Simulation summary

Compound & Case & Theory & Remark & Result \\
\hline
low-cristobalite SiO₂(101) (single-silanol coverage: 4.9 nm⁻²) & band of the bend of OH bonded to two Hf (the higher in wavenumber of 2 such; one mode per cell) at the reacting site after the step Hf-O-H* + HfCl4 → Hf-O-HfCl3* + HCl (earlier: HfCl4 binds at O-H and loses Cl as HCl, then H2O replaces the grafted group's Cl with OH, releasing HCl (three times)), cell area 1.6 nm² & PBEsol & such values missed their lab check in r2SCAN+rVV10; the product may have lower forms & harmonic frequency 761 cm^-1 \\
GaN(101̄0) fully covered with Ga–OH and N–H groups (one adsorbate per top-layer Ga or N) & band of the bend of NH bonded to three Ga (the lower in wavenumber of 2 such; 2 modes per cell), cell area 1.0 nm² & r2SCAN+rVV10 & - & intensity-weighted band centre (harmonic) 961 cm^-1; ν̃_harm with H replaced by ²H 744 cm^-1 \\
c-silicon & complex of selenium at a substitutional site and a hydrogen interstitial defect, charge 0, C3v symmetry, local vibrational mode: the 2nd highest of 2, a bend or wag of H across its bond to Si, 2-fold degenerate & PBEsol at r2SCAN's lattice & - & vibrational wavenumber in the harmonic approximation using a cell with 64 sites and a single k point 764 cm^-1 \\
gaseous SeOF2⁺ & doublet, cation of: difluorooxoselenium & ωB97X-D3(BJ) & - & vibrational wavenumber in the harmonic approximation (mode 1 out of 6, lowest first) 242 cm^-1; vibrational wavenumber in the harmonic approximation (mode 2 out of 6, lowest first) 285 cm^-1; vibrational wavenumber in the harmonic approximation (mode 3 out of 6, lowest first) 331 cm^-1; vibrational wavenumber in the harmonic approximation (mode 4 out of 6, lowest first) 743 cm^-1; vibrational wavenumber in the harmonic approximation (mode 5 out of 6, lowest first) 805 cm^-1; vibrational wavenumber in the harmonic approximation (mode 6 out of 6, lowest first) 820 cm^-1 \\
hydroxylated m-HfO₂(1̄11) (2.3 terminal OH and 2.3 μ-OH per nm²) & band of the Hf-O stretch of OH bonded to two Hf (mixed with the skeletal bend at Hf bonded to three Cl and three O; one mode per cell) at the reacting site before the step O-HfCl3* + H2O → O-HfCl2(OH)* + HCl (earlier: HfCl4 binds at O-H and loses Cl as HCl), cell area 1.3 nm² & r2SCAN+rVV10 & such values missed their lab check in r2SCAN+rVV10; less sure, as it couples to atoms that were held & harmonic frequency 438 cm^-1; ν̃_harm with H replaced by ²H 423 cm^-1 \\
zincblende Si₀.₅Ge₀.₅ & boron replacing germanium, an ordered alloy, charge -1, Td symmetry, local vibrational mode: the 2nd highest of 2, 3-fold degenerate, in a phonon gap & PBEsol at r2SCAN's lattice & its lab check passed, but had no case like this & vibrational wavenumber in the harmonic approximation using a cell with 64 sites and a single k point 281 cm^-1 \\
gaseous AlFBr & name: bromofluoroaluminium & ωB97X-D3(BJ) & - & vibrational wavenumber in the harmonic approximation (mode 1 out of 3, lowest first) 169 cm^-1; vibrational wavenumber in the harmonic approximation (mode 2 out of 3, lowest first) 414 cm^-1; vibrational wavenumber in the harmonic approximation (mode 3 out of 3, lowest first) 831 cm^-1 \\
gaseous WHF⁻ & quartet, anion of: fluorohydridotungsten & ωB97X-D3(BJ) & a ground state's spin is unsure & vibrational wavenumber in the harmonic approximation (mode 1 out of 3, lowest first) 361 cm^-1; vibrational wavenumber in the harmonic approximation (mode 2 out of 3, lowest first) 564 cm^-1; vibrational wavenumber in the harmonic approximation (mode 3 out of 3, lowest first) 1726 cm^-1 \\
β-gallium(III) oxide & complex of nitrogen replacing oxygen and an oxygen monovacancy, charge -1, at a 4-fold site of O and a 3-fold site of O, C1 symmetry, local vibrational mode: the only one, mainly a stretch of Ga-N & r2SCAN & its lab check passed, but had no case like this; may lie within the host's longitudinal optical band & harmonic vibrational frequency 850 cm^-1; localised-mode wavenumber in the harmonic approximation for ¹⁵N rather than ¹⁴N on the defect's N site 830 cm^-1; ω_harm (¹⁶O → ¹⁸O at a nearby O) 845 cm^-1 \\
4H-silicon carbide & complex of oxygen replacing carbon and a hydrogen interstitial defect, 4H polytype, charge +1, C1 symmetry, local vibrational mode: the 2nd highest of 4, a bend or wag of H across its bonds to Si and Si & PBEsol at r2SCAN's lattice & the structure may be metastable in r2SCAN & harmonic vibrational frequency 1061 cm^-1 \\
Ge(100)-(2×1) with coadsorbed OH and H (one pair per dimer, all OH along one edge of the dimer row) & band of the bend of OH bonded to Ge (mixed with the rock of CH3 bonded to C; the higher in wavenumber of 2 such; one mode per cell) at the reacting site after the step O-H* + Hf(NEtMe)4 → O-Hf(NEtMe)3* + HNEtMe, cell area 1.3 nm² & rev-vdW-DF2 & the product may have lower forms & harmonic frequency 1060 cm^-1 \\
cubic yttria & complex of aluminum replacing yttrium and a hydrogen interstitial defect, charge +1, C1 symmetry, local vibrational mode: the 3rd highest of 6, a bend or wag of H across its bond to O & HSE06 at r2SCAN's lattice & the structure may be metastable in r2SCAN & harmonic vibrational frequency 850 cm^-1 \\